rhombohedral Bi2Te3 (R-3m), interstitial Pd atom, under the most favourable growth conditions for the dopant, Δμ_Pd = -0.54 eV relative to the elemental phase by r²SCAN+rVV10 with HSE06 band edges (remark: a lower state may be missing; not checked against measurements) → defect formation energy ΔH_D,q (q = 0, E_F = E_V) 0.81 eV, formation energy with the Fermi level at midgap 0.81 eV
Ge, N-Si pair (N_Ge–Si_Ge), at the measured lattice, charge 0, spin 1/2, about Cs symmetry, nucleus: Ge with 4 Ge at 2.45 Å, 6.16 Å from the atom with the most spin by HSE06 (remark: the isotropic part lacks core polarization) → ⁷³Ge hyperfine principal value A_1 (ordered by increasing magnitude) -8.39 MHz, ⁷³Ge A-tensor principal component (second largest in magnitude) -8.70 MHz, principal component of A(⁷³Ge) with the largest absolute value -11.8 MHz
a-SiO2 terminated by OH at an areal density of 4.1 nm⁻², band of the bend of OH bonded to Hf and Si (mixed with the Si-O stretch of O bonded to Hf and Si; one mode per cell) at the reacting site after the step O-H* + O-Hf(OH)3* → (O)2Hf(OH)2* + H2O (earlier: HfCl4 binds at O-H and loses Cl as HCl, then H2O replaces the grafted group's Cl with OH, releasing HCl (three times)), cell area 1.5 nm² by rev-vdW-DF2 (remark: such values missed their lab check in r2SCAN+rVV10; one small patch, and a learned potential made the glass; the product may have lower forms) → ω_harm 998 cm-1
reaction Rh(hfac)(CO)2(g) + NH3(g) → Rh(s) + 2 CF3CHO(g) + HCN(g) + 2 CO(g) + 1/2 H2(g), hfac: hexafluoroacetylacetonate by ωB97M-V with measured sublimation enthalpies (remark: this method missed its lab check) → reaction enthalpy at 298 K 2.65 eV
alpha-quartz GeO2 (P3121), Y on Ge's site, net spin 1 μB at charge 0 and 0 μB at charge -1 by HISS (remark: the same atoms are lower as another defect; this method missed its lab check) → (0/-1) acceptor level above the valence band 2.51 eV, (0/-1) acceptor level below the conduction band 4.40 eV
amorphous In-Ga-Zn-O (In:Ga:Zn = 2:1:2), O atom (bonded to 2 In and 2 Zn at 1.92 to 2.21 Å), pristine, quenched model 7 by r²SCAN with semicore states (remark: such values missed their lab check; a learned potential made the glass) → electric quadrupole coupling constant C_Q of the O-17 nucleus -3.04 MHz
bare (111)-oriented gold surface, ordered monolayer of the thiol C6H5F9S (R-SH → RS* + ½ H2, R = 1H,1H,2H,2H-perfluorohexyl), 1-molecule cell, 3.43 molecules/nm² by BEEF-vdW on rev-vdW-DF2 geometries (remark: this kind of calculation missed its lab check; without the metal adatoms that real thiolates bind; such changes were mostly too negative; without the herringbone reconstruction) → change in work function after coating (Δφ) 0.42 eV
monoclinic ZrO2 (P21/c), vanadium (V, which isn't a vacancy) on Zr's site, charge +2, spin 1/2, about C1 symmetry, nucleus: Zr with 7 O at 2.03 to 2.23 Å, 2.22 Å from the atom with the most spin by HSE06 (remark: hardly checked against measurements for such a metal; a lower, rearranged state exists; the isotropic part lacks core polarization) → anisotropic component (A∥ − A_iso)/2 of the ⁹¹Zr hyperfine tensor -0.48 MHz